Computed values

## Ca₂Au₃ [P4/mbm]
DFT (r2SCAN) results
total DOS at the Fermi energy calculated with SOC: 0.35 per eV per atom

## Ba₃LuRuIrO₉ [P6₃mc]
DFT (r2SCAN) results
mean Bader charge on barium atoms: 1.61 e
mean Bader charge on lutetium atoms: 2.17 e
mean Bader charge on ruthenium atoms: 1.97 e
mean Bader charge on iridium atoms: 1.74 e
mean Bader charge on oxygen atoms: -1.19 e

## Hf2VSi2 [P4/mbm]
DFT (r2SCAN) results
number of 5d electrons per hafnium atom in filled states: 3.3
occupied Hf 5d band center relative to the Fermi level: -2.57 eV
number of 3d electrons per vanadium atom in filled states: 3.9
occupied V 3d band center relative to the Fermi level: -1.39 eV
number of 3p electrons per silicon atom in filled states: 3.0
occupied Si 3p band center relative to the Fermi level: -3.57 eV

## SmRhGe [Pnma]
DFT (r2SCAN) results
ωp: 2.99 eV
root mean square (RMS) electron velocity on the Fermi surface: 3.68 ×10⁵ m/s
resistivity–mean free path product (ρλ): 21.1 ×10⁻¹⁶ Ω m²
ωp,min: 2.70 eV
maximum plasma energy ħω_p: 3.38 eV
best-axis ρλ: 15.9 ×10⁻¹⁶ Ω m²

## CrRhO4 [I41md]
hybrid DFT (HSE06) results
computed spin-resolved band gap (one channel): 3.41 eV

## AcNpO4(OH)2 [P-1]
r²SCAN shifted to the HSE06 gap + spin-orbit coupling results
refractive index at 589 nm at 55° to the c axis: 1.83
refractive index at 589 nm in a direction 27° from the a axis: 2.06
refractive index at 589 nm at 54° to the c axis: 2.10

## Ag₂Te₂Se₃ [P1̄]
r²SCAN+rVV10 results
total DOS at the Fermi energy calculated with SOC: 0.33 per eV per atom

## YMgZr₂N [P4/mmm]
DFT (r2SCAN) results
ħω_p (intraband, unscreened): 3.81 eV
lowest principal unscreened plasma frequency: 3.74 eV
lowest-energy plasmon: 13.16 eV
total solar absorptance of an opaque surface: 49 %
fraction of daylight transmitted by a 10-nm-thick film: 28 %
hyperbolic bandwidth: 0.00 eV